Simulation summary

| compound | symmetry | method | theoretical band gap with spin-orbit coupling [eV] |
|---|---|---|---|
| Sr₄Hf₃TiO₁₂ | P-1, no. 2 | HSE | 4.33 |